PW6B95-D3(BJ)//ωB97X-D3(BJ) predicts that the reactant complex of the gas-phase abstraction Ru(CH3)Cp(CO)2 + OH → Ru(CH2)Cp(CO)2 + H2O (doublet) (remark: not checked against measurements) has an enthalpy at 298 K relative to the separated reactants of -13.0 kJ/mol.
PBEsol + Boltzmann transport with a constant mean free path predicts that Be1 Rh1 [#221] (r2SCAN structure) (remark: the same calculation in r2SCAN missed its lab check) has an ordinary weak-field Hall coefficient at 295 K (negative if electron-like) of 1.39 ×10⁻¹⁰ m³/C.
LDA on r2SCAN+rVV10 geometries gives Y substituting for Al at the 180° domain wall on (10$\bar{1}$0) in wurtzite AlN (the zigzag inversion boundary IDB*, at +4% biaxial strain across the polar axis, charge 0, one defect per 94 Å² of wall, wall moving held flat) (remark: not checked against measurements) a barrier for the wall to step through the defect (easier direction) of 1.764 eV, a barrier for the wall to step through the defect (harder direction) of 1.984 eV, a highest overall climb for the wall to pass the defect (easier direction) of 2.022 eV, a highest overall climb for the wall to pass the defect (harder direction) of 2.032 eV and a barrier for the same area of wall without the defect of 1.817 eV.
r2SCAN predicts that one absorbed water molecule (undissociated or split into a hydroxyl pair) in amorphous InGaZnO$_{4}$ prepared at a cooling rate of 270 K/ps (at a site beside a void where it rests at charge 0 as two hydroxyls, with O bonded to Ga at 1.85 Å, In at 2.09 Å, and O bonded to Zn at 1.96 Å, Zn at 2.01 Å, Zn at 2.15 Å) (remark: a learned potential made the glass; not checked against measurements, and a related check on crystals missed; one site in one model) has an energy as two hydroxyls less that as the whole molecule of -1.24 eV.
PBEsol on rescaled r2SCAN geometries gives a substrate-free layer, 2.83 nm thick, parallel to the (110) plane of Al2 Cu1 [#140] (27 atomic layers, both faces Al-terminated and cut 0.77 Å above the next Cu layer) a density of states at the Fermi level of 0.363 states/(eV atom).
B2GP-PLYP-D3(BJ)//ωB97X-D3(BJ) gives the gas-phase dissociative ionization e⁻ + RuO(OH)2 → RuO(OH) + OH⁺ + 2 e⁻ (remark: not checked against measurements; a ground state's spin is unsure) a thermochemical threshold energy at 0 K of 16.30 eV.
r2SCAN+rVV10 gives vacancy-compensated Lu-doped Hf$_{0.5}$Zr$_{0.5}$O$_{2}$ (monoclinic, P21/c) with 6.25% Lu on cation sites and 1.56% vacancies on O sites (clamped to the polar phase's (001) plane at -2% biaxial strain, in its own lowest orientation, one quasi-random Hf15Zr15Lu2O63 cell) a mean Bader charge of Lu of 2.19 e, a mean Bader charge of Hf of 2.71 e, a mean Bader charge of Zr of 2.67 e and a mean Bader charge of O of -1.35 e.
PBEsol predicts that perovskite-type SrTiO$_{3}$ incorporating 1 Y on the Ti sublattice and 1 H in the interstices per 8 formula units (lowest arrangement found, stress-free, space group P1) (remark: not checked against measurements) has a calculated band gap of 2.2 eV.
ωB97M-V//ωB97X-D3(BJ) predicts that gaseous SnMe2(NH2)2 (name: diamidodimethyltin) (remark: the ion is at best metastable) has a Sn 5p share of the extra electron's orbital in the relaxed anion of 33 %, a N 2p share of the extra electron's orbital in the relaxed anion of 29 %, a Sn 5s share of the extra electron's orbital in the relaxed anion of 18 %, a H 1s share of the extra electron's orbital in the relaxed anion of 5 %, a share of the extra electron's orbital in the relaxed anion that lies outside the free atoms' occupied shells of 11 % and a root-mean-square radius of the extra electron's orbital in the relaxed anion of 2.5 Å.
r2SCAN+rVV10 on rescaled PBEsol geometries gives decohesion at a (0001) layer of interstitial hydrogen atoms in Co [#194] (19.12 H per nm² or 1 per primitive cell of the plane, neutral cell, cut between atomic planes 1.98 Å apart) a change in the relaxed work of separation per H atom (its segregation energy from the crystal to the new surface, negative if it embrittles) of -0.55 eV and a relative change in the relaxed work of separation (from the pure crystal's) of -32.8 %.
optB88-vdW//r2SCAN+rVV10 predicts that an inhibitor layer of butyltrihydroxysilane (bound by Si(nBu)(OH)3 → SiC4H11O3* + ½ H2) on bare TiN(100) (1.78 nm² cell) (remark: r2SCAN+rVV10 missed its lab check on layers' densities and losses; its electronic state is in doubt) has a reaction energy per added molecule (from 3.9 to 4.5 per nm²) of -3.37 eV, a reaction energy per added molecule (from 4.5 to 5 per nm²) of -3.00 eV and a reaction energy per added molecule (from 5 to 5.6 per nm²) of -3.05 eV.
RPBE//rev-vdW-DF2 predicts that I3 Ru1 [#59] (remark: not checked against measurements) has a harmonic enthalpy of formation at 298 K (from solid Ru and I2 gas at 1 bar) of -0.041 eV/atom.